First-principles data

Within r2SCAN on HSE06 geometries, a V_O-V_Zn pair in zincite (zinc monoxide) (charge +2, spin 1, about Cs symmetry, nucleus: Zn with 4 O at 1.93 to 2.00 Å, 2.0 Å from the atom with the most spin, mean of 2 alike) is found to have a ⁶⁷Zn electric quadrupole coupling e²qQ/h of 11.7 MHz and a Voronoi spin population of the atom of 0.012 electrons.
N_O in indium gallium zinc oxide (InGaZnO4) [P2/m] (Ga and Zn ordered in rows, charge 0, spin 1/2, on the O site with 2 Ga and 2 Zn at a mean 2.03 Å, about Cs symmetry, nucleus: Zn with 4 O at 1.95 to 1.99 Å, 2.5 Å from the atom with the most spin) was studied in hybrid DFT (HSE06), where its ⁶⁷Zn electric quadrupole coupling e²qQ/h equals -6.05 MHz, its asymmetry parameter of the electric-field-gradient (EFG) tensor equals 0.83, its Voronoi spin population of the atom equals 0.018 electrons, its local s-channel spin population (PAW-sphere projection) equals -0.004 electrons, its p-orbital spin population in the atom's PAW sphere equals -0.002 electrons and its integrated d spin density inside the atomic PAW sphere equals 0.017 electrons.
Zn on In's site next to a vacancy of In in bixbyite In2O3 [Ia-3] (charge -1, spin 1/2, on the In site with 6 O at a mean 2.18 Å and the In site with 6 O at a mean 2.19 Å, about C1 symmetry, nucleus: Zn with 5 O at 2.04 to 2.17 Å, part of the defect, 2.73 Å from the atom with the most spin) was studied in PBEsol on HSE06 geometries, where its ⁶⁷Zn electric quadrupole coupling e²qQ/h equals 16.5 MHz and its Voronoi spin population of the atom equals 0.002 electrons.
Zn_Si in c-elemental silicon (charge 0, spin 1, about C3v symmetry, nucleus: Zn with 4 Si at 2.34 to 2.45 Å, part of the defect and with the most spin) was studied in hybrid DFT (HSE06) (remark: the ground state is unsure; sensitive to the k-mesh; rough, as it's sensitive to the k-mesh), where its ⁶⁷Zn electric quadrupole coupling e²qQ/h equals -31.6 MHz and its asymmetry parameter of the electric-field-gradient (EFG) tensor equals 0.00.
Zn_Al in alpha-aluminum(III) oxide [R-3c] (charge +1, spin 1, about C3 symmetry, nucleus: Zn with 6 O at 1.93 to 2.08 Å, part of the defect, 2.08 Å from the atom with the most spin) was studied in hybrid DFT (HSE06), where its ⁶⁷Zn electric quadrupole coupling e²qQ/h equals 8.84 MHz, its asymmetry parameter of the electric-field-gradient (EFG) tensor equals 0.00, its Voronoi spin population of the atom equals 0.170 electrons, its local s-channel spin population (PAW-sphere projection) equals -0.032 electrons, its p-orbital spin population in the atom's PAW sphere equals -0.039 electrons and its integrated d spin density inside the atomic PAW sphere equals 0.242 electrons.
Within DD-PBE0 on HSE06 geometries, Zn_Si in sinoite (disilicon dinitride oxide) (charge 0, spin 1, about C1 symmetry, nucleus: Zn with 1 O at 1.82 Å and 3 N at 1.92 to 1.99 Å, part of the defect, 1.95 Å from the atom with the most spin) is found to have a ⁶⁷Zn electric quadrupole coupling e²qQ/h of 23.3 MHz and a Voronoi spin population of the atom of 0.027 electrons.
Within PBEsol on HSE06 geometries, Zn_Si in beta-trisilicon tetranitride (charge -1, spin 1/2, about Cs symmetry, nucleus: Zn with 4 N at 1.91 to 1.99 Å, part of the defect, 1.99 Å from the atom with the most spin) is found to have a ⁶⁷Zn electric quadrupole coupling e²qQ/h of 12.4 MHz and a Voronoi spin population of the atom of 0.018 electrons.